formula; system; method; remark; result
(2×1)-reconstructed Si(100) carrying one F on every dimer atom; "etch step (*Si)SiF3 + H(g) → *Si• + SiHF3(g) (H• breaking the last Si-Si back bond; once the site has reacted with 2 F2), 1.18 nm² supercell"; r²SCAN+rVV10; not checked against measurements; "pre-reaction adsorption energy, negative for a bound state -0.04 eV; reaction energy from the separated reactants to the separated products -1.59 eV; ΔE from separated reactants to adsorbed products, prior to desorption -2.11 eV; reaction energy of the product desorption step 0.52 eV"
single-silanol-terminated (101) surface of α-cristobalite SiO2 with a hydroxyl density of 4.9 nm⁻²; etch step (*O)3Si(NH2) + HF(g) → (*O)3SiF + NH3(g) (HF replacing NH2), cell area 1.63 nm²; HSE06-D3(BJ)//r²SCAN+rVV10 with a ωB97M-V cluster correction; not checked against measurements; "pre-reaction adsorption energy (negative = favorable) -0.72 eV; reaction energy from separated reactants to separated products -0.68 eV; reaction energy before product desorption (relative to isolated reactants) -0.99 eV; energy required to desorb the volatile reaction product 0.31 eV"
Si0.5Ge0.5(100)-(2×1), with one Cl on each dimer atom; "etch step (*Si)SiCl3 + HCl(g) → *SiH + SiCl4(g) (HCl breaking the last Si-Si back bond; once the site has reacted with 2 Cl2), 1.22 nm² supercell"; RPBE//r²SCAN+rVV10; "not checked against measurements; includes the strain of a crowded layer; one random arrangement of the alloy"; pre-reaction adsorption energy, negative for a bound state 0.05 eV
H-covered Ge(110) surface, apart from the reacting sites; reaction GeH3C4H9(g) → GeH2C4H9* + H* (dissociative adsorption) at two bonded surface atoms (bare Ge and bare Ge), 1.36 nm² supercell; rev-vdW-DF2//r²SCAN+rVV10; not checked against measurements; "adsorption energy prior to reaction, negative for binding -0.52 eV; ΔE_rxn from the separated reactants to the product -1.50 eV"
β-Si3N4(0001) bearing 6.0 NH2 groups and 6.0 NH groups per nm²; reaction N-H* + HfCp(NMe2)3 → N-Hf(C5H5)(NMe2)2* + HNMe2 (first ligand exchange), 1.50 nm² supercell; rev-vdW-DF2//r²SCAN+rVV10; not checked against measurements; "adsorption energy prior to reaction, negative for binding -0.74 eV; reaction energy from separated reactants to separated products -0.29 eV; energy change from the separated reactants to the separated products, at the energetically preferred site found -0.33 eV; energy of the adsorbed products relative to the separated reactants, before desorption 0.27 eV"
4H-SiC(0001), with one H on each top Si atom; "reaction Si-H* + Si2Cl6 → Si-Si(SiCl3)Cl2* + HCl (ligand exchange on a hydrogen-ended surface; SiCl3 = trichlorosilyl), 0.98 nm² cell"; RPBE//r²SCAN+rVV10; "not checked against measurements; on the hexagonally stacked one of this polytype's two terraces"; "adsorption energy prior to reaction (negative values indicate binding) 0.24 eV; reaction energy from separated reactants to separated products 2.03 eV; reaction energy ΔEr before product desorption, referenced to the separated reactants 2.08 eV; energy cost of releasing the product molecule from the surface into the gas phase -0.05 eV"